Calculated properties

[HSE06+D3(BJ)] W2NbS3Se3 (space group Cm, no. 8): electronic density of states near the Fermi level (within about 0.2 eV) = 0.249 states/eV per atom
[rVV10] Cd4BiTeSBr (space group I-4m2): electronic density of states near the Fermi level (within about 0.2 eV) = 0.385 states/eV per atom
[GGA-PBEsol] Cs2KLa3Te3Se3 (space group P1, no. 1): static k value = 14.0
[HISS] La2AlTe (space group P4/mmm, no. 123), same cell size and shape as La2GaTe: electronic density of states near the Fermi level (within about 0.2 eV) = 0.669 states/eV per atom, Fermi velocity averaged over the Fermi surface = 3.487 10⁵ m/s
[MACE-MPA-0 (machine-learned potential)] Hf3ZrN4 (space group Cmmm) (remark: without LO-TO splitting): highest optical phonon frequency at Γ = 492 cm-1
[r²SCAN] ScIn2N3 (space group Imm2, no. 44): ΔHf = -0.67 eV per atom
[GGA-PBEsol] CaGa3Al4 (space group P4/mmm, no. 123): c33 = 103.1 GPa, c44 = 33.22 GPa, Voigt-Reuss-Hill Poisson ratio ν_VRH = 0.323, longitudinal sound velocity vl (polycrystalline) = 5.047 km/s, transverse sound velocity vt of the polycrystalline aggregate = 2.579 km/s, elastic Debye temperature θD = 320.6 K
[PET-OMAD-S+D3(BJ) (machine-learned potential)] Cd4SSeTe2 (space group P-42m, no. 111): c44 = 17.41 GPa, Voigt-Reuss-Hill Poisson ratio ν_VRH = 0.385, longitudinal sound velocity vl (polycrystalline) = 3.442 km/s, transverse sound velocity vt of the polycrystalline aggregate = 1.491 km/s, elastic Debye temperature θD = 163.0 K
[LDA] MoVW2 (space group F-43m): electronic density of states near the Fermi level (within about 0.2 eV) = 0.455 states/eV per atom, Fermi velocity averaged over the Fermi surface = 7.147 10⁵ m/s
[HSE] Nb3Rh (space group Pm-3n), +2% biaxial strain in the (111) plane, other dimensions held (remark: without LO-TO splitting): highest optical phonon frequency at Γ = 308 cm-1
[r²SCAN] CdZnPb2Sb4 (space group I-4) (remark: without LO-TO splitting): highest optical phonon frequency at Γ = 183 cm-1
[HSE] Sr6Ca2N4Se (space group R3m, no. 160), +1.6% (0001) biaxial strain: lattice strain Δd/d0 of the (0001) planes = -1.110 %